DFT results

beryllium solute at the Σ5 (310)[001] coincidence-site-lattice symmetric tilt boundary in bcc molybdenum, solute coverage of one atom per 0.78 nm² by r2SCAN (remark: not checked against measurements) => surface segregation energy from a substitutional site in bulk Mo, solute left at its as-cleaved site (negative if bound) -1.14 eV